DFT results

LDA gives ordered Si₀.₅Ge₀.₅O₂ (Cc) (remark: doubtful: it includes the strain energy of another functional's geometry) an energy of mixing from GeO2 and SiO2 in the Ama2 structure of 12.30 meV/atom.